r2SCAN gives phenacite-type trigermanium tetranitride a volume of 12.3 Å^3/atom.
SevenNet-l3i5 (machine-learned potential) gives chalcopyrite MgSiP2 in I-42d an elastic modulus C44 of 41.56 GPa, a VRH Poisson's ratio of 0.318, a longitudinal wave speed c_L in a polycrystal of 6.944 km/s, a polycrystalline shear wave velocity of 3.589 km/s and a Debye temperature from elastic wave velocities of 432.1 K.